Calculated properties

formula & space group & case & method & remark & result \\
\hline
monoclinic hafnium oxide & - & C–H defect pair (C_O–Hᵢ), on the O site with 3 Hf neighbours at a mean 2.08 Å, net spin 0 μB at charge +1 and 1 μB at charge 0 & HISS & it has rearranged away from the named sites; a lower electronic state was found; one charge is never the lowest (negative U); one vibration describes it poorly; from an extrapolated curve; such values missed their lab check & S_HR in charge state 0, from the geometry of charge state +1 72 \\
quartz (silica) & P3₂21 & P replacing O, net spin 0 μB at charge +5 and 1 μB at charge +4 & DFT-HSE06 & it has rearranged away from the named sites; an unsure charge correction; one vibration describes it poorly; such values missed their lab check & S_HR in charge state +5, from the geometry of charge state +4 39; ħω_eff, charge state q = +5, along the +5/+4 configuration coordinate 40 meV; S_HR in charge state +4, from the geometry of charge state +5 120; ħω_eff, charge state q = +4, along the +5/+4 configuration coordinate 23 meV; PL FWHM (0 K, electron capture, initial charge +5) 0.67 eV \\